Q: What does HSE06 ΔSCF on r²SCAN geometries give for amorphous InGaZnO4 of low density (5.24 g/cm³) (defect-free, quenched sample 2) (remark: such values missed their lab check; a learned potential made the glass)?
A: The change in the mean binding-energy difference O 1s less In 3d (relative to crystalline In2O3) is 0.11 eV, the change in the mean binding-energy difference O 1s less Ga 2p (relative to crystalline β-Ga2O3) is -0.25 eV and the change in the mean binding-energy difference O 1s less Zn 2p (relative to crystalline ZnO) is -0.26 eV.

Task: estimate the HSE06 ΔSCF on r²SCAN geometries result for a-InGaZnO (In:Ga:Zn = 3:1:1) (quenched, defect-free, sample ID 4) (remark: such values missed their lab check; a learned potential made the glass).
Answer: change in the mean binding-energy difference O 1s less In 3d (relative to crystalline In2O3) 0.00 eV, change in the mean binding-energy difference O 1s less Ga 2p (relative to crystalline β-Ga2O3) -0.46 eV and change in the mean binding-energy difference O 1s less Zn 2p (relative to crystalline ZnO) -0.37 eV